{"formula": "amorphous SiO2 with 4.1 OH per nm²", "case": "N atom (in C7H20NSi, which has no bond to the surface; bonded to H, 2 C and Si; donating an H bond to O) of reacted SiMe3(NEt2) (turned into C7H20NSi (with H from the slab, with no bond to the surface)), coverage 0.69 per nm²", "xc": "PBEsol ΔSCF on r²SCAN+rVV10 geometries", "remark": "not checked against measurements; one small patch, and a learned potential made the glass; the surface is metastable, as it has a lower form; other products may be lower", "core-level N 1s binding-energy shift (relative to N bonded to 2 C and Si in gaseous SiMe3(NEt2)) [eV]": 2.41}